{"formula": "dissociative attachment of an electron to an isolated NiCl2(py) molecule to give NiCl(py) and an atomic chlorine anion", "case": "py: pyridine", "xc": "ωB97M-V//ωB97X-D3(BJ)", "remark": "not checked against measurements; an electronic state is unsure", "thermodynamic threshold energy at 0 K [eV]": -0.25}
{"formula": "gas-phase dissociative electron attachment e⁻ + Si(nBu)F3 → SiF3 + nBu⁻", "xc": "ωB97M-V//ωB97X-D3(BJ)", "remark": "not checked against measurements", "thermodynamic threshold energy at 0 K [eV]": 4.32}
{"formula": "C2H4⁺ + HfF4 + 2e⁻ fragmentation channel of gas-phase HfF4(C2H4) under electron impact", "xc": "r2SCAN-D4//ωB97X-D3(BJ)", "remark": "not checked against measurements", "thermodynamic threshold energy at 0 K [eV]": 10.53}
{"formula": "gas-phase dissociative electron attachment e⁻ + AlMe2(O2CH) → AlMe(O2CH)⁻ (rearranged) + CH3", "xc": "PBE0-D3(BJ)//ωB97X-D3(BJ)", "remark": "not checked against measurements", "thermodynamic threshold energy at 0 K [eV]": 2.52}
{"formula": "gas-phase negative ion formation via e⁻ + GeF2Cl2 → GeFCl2⁻ + F", "xc": "CCSD(T)//ωB97X-D3(BJ)", "remark": "not checked against measurements", "thermodynamic threshold energy at 0 K [eV]": 1.47}
{"formula": "AsH3⁺ + GaH2 + 2e⁻ fragmentation channel of gas-phase GaH2(AsH3) under electron impact", "xc": "B2GP-PLYP-D3(BJ)//ωB97X-D3(BJ)", "remark": "not checked against measurements", "thermodynamic threshold energy at 0 K [eV]": 10.04}
{"formula": "gas-phase dissociative ionization e⁻ + Ir(NMe2)3 → Ir(NMe2)2 + NMe2⁺ + 2 e⁻", "xc": "PBE0-D3(BJ)//ωB97X-D3(BJ)", "remark": "not checked against measurements; a ground state's spin is unsure; the ion is taken intact, though it has a lower isomer", "thermodynamic threshold energy at 0 K [eV]": 11.63}
{"formula": "gas-phase negative ion formation via e⁻ + RhO3 → RhO2⁻ + O", "xc": "CCSD(T)//ωB97X-D3(BJ)", "remark": "not checked against measurements", "thermodynamic threshold energy at 0 K [eV]": 0.06}